Simulation summary

crystal	space group	case	theory	remark	E_surf [J/m2]
ScRhPtZn	F-43m	(110) surface, 4.4 Å film	DFT (PBEsol)	-	1.58
ErTiGe(001) slab	P4/nmm, No. 129	film 7.6 angstroms in thickness	optPBE-vdW	doubtful	0.61
Nb2Te3	C2/m	(010) surface, 5.5 Å film	PET-OMAD-S (machine-learned potential)	-	0.92
GeTe2(110) slab	I-42d, No. 122	film 8.3 angstroms in thickness	SCAN	doubtful: it includes the strain energy of another functional's geometry	0.38
TiAgAl2(100) slab	I-4m2, No. 119	film 9.7 angstroms in thickness	HSE12	doubtful: it includes the strain energy of another functional's geometry	1.71
TaMoN2(11-20) slab	P-3m1, No. 164	film 5.7 angstroms in thickness	r2SCAN meta-GGA	-	2.45
trirutile-type MgBi2O6(001) slab	-	film 4.9 angstroms in thickness	LAK	doubtful: it includes the strain energy of another functional's geometry	1.71
IrRh2Pt(10-10) slab	R-3m, No. 166	film 7.8 angstroms in thickness	PET-OMat-S (machine-learned potential)	-	2.34
Cu2AsSe2S(010) slab	Cmc21, No. 36	film 11.0 angstroms in thickness	HSE12	doubtful: it includes the strain energy of another functional's geometry	0.09
KMg2Cd2As3(11-20) slab	R-3m, No. 166	film 6.6 angstroms in thickness	r2SCAN meta-GGA	-	0.57
LaCo2P2(100) slab	P4/nmm, No. 129	film 8.0 angstroms in thickness	SOGGA	doubtful: it includes the strain energy of another functional's geometry	1.54
MgPb4S4Se(100) slab	C2/m, No. 12	film 11.8 angstroms in thickness	MACE-MPA-0 (machine-learned potential)	-	0.25
PtPd5(11-20) slab	P-6m2, No. 187	film 8.2 angstroms in thickness	r2SCAN meta-GGA	-	1.82
Ru5Rh(10-10) slab	R32, No. 155	film 8.1 angstroms in thickness	r²SCAN+D3(BJ)	doubtful: it includes the strain energy of another functional's geometry	4.00
FeB2(10-10) slab	P63/mmc, No. 194	film 9.6 angstroms in thickness	rev-vdW-DF2	doubtful: it includes the strain energy of another functional's geometry	2.73
Mn2AuN(11-20) slab	R-3m, No. 166	film 8.6 angstroms in thickness	DFT-LDA	doubtful: it includes the strain energy of another functional's geometry	2.19
PbZrO3(010) slab	P21/c, No. 14	film 11.1 angstroms in thickness	HSE06 hybrid DFT	-	0.76
InGaSb2(110) slab	Pmc21, No. 26	film 3.9 angstroms in thickness	DFT (PBEsol)	-	0.39
Sc2CoGa	Fm-3m	(110) surface, 4.5 Å film	SOGGA	not the ground state; doubtful: it includes the strain energy of another functional's geometry	1.36
Ra2LuMoO6(110) slab	Fm-3m, No. 225	film 5.9 angstroms in thickness	r2SCAN meta-GGA	-	1.27
C14 TiCr2	P63/mmc	(10-10) surface, 4.2 Å film	DFT-LDA	doubtful: it includes the strain energy of another functional's geometry	3.26
B5As3Sb2(100) slab	C2, No. 5	film 7.8 angstroms in thickness	PET-MAD-S 1.6 (machine-learned potential)	-	1.66
UPO4Cl	Cmcm	(001) surface, 7.0 Å film	PBEsol+U	doubtful: it includes the strain energy of another functional's geometry	0.43
ScHfP2	R-3m	(10-10) surface, 5.3 Å film	r2SCAN meta-GGA	-	2.10
Y2Pd2Au(100) slab	P4/mbm, No. 127	film 3.7 angstroms in thickness	DFT-LDA	doubtful: it includes the strain energy of another functional's geometry	1.57
NbPt2	I4/mmm	(110) surface, 9.6 Å film	vdW-DF-cx	doubtful: it includes the strain energy of another functional's geometry	2.27
HfAu5	C2/m	(100) surface, 8.8 Å film	MACE-MPA-0 (machine-learned potential)	-	0.90
TaVMoC2(11-20) slab	R3m, No. 160	film 7.6 angstroms in thickness	optB88-vdW	doubtful: it includes the strain energy of another functional's geometry	3.28
Co2PdSi2(100) slab	P4/mbm, No. 127	film 9.9 angstroms in thickness	PET-OMat-S (machine-learned potential)	-	2.04
Au2Cu3InSn6	R-3	(11-20) surface, 3.7 Å film	PET-OMat-S (machine-learned potential)	-	0.46
NiIn2(010) slab	Fddd, No. 70	film 11.7 angstroms in thickness	DFT (PBEsol)	-	0.90
GaAl3P2Sb2(010) slab	Cm, No. 8	film 10.3 angstroms in thickness	DFT (PBEsol)	-	0.67